Computed values

Compound, Symmetry, Functional, Alloy formation enthalpy from the I4̄ parent compounds Cu₂TlAlSe₄ and Cu₂TlAlS₄ [meV/atom]
Cu₂TlAlSe₂S₂, "P1, #1", r²SCAN+SOC, 2.191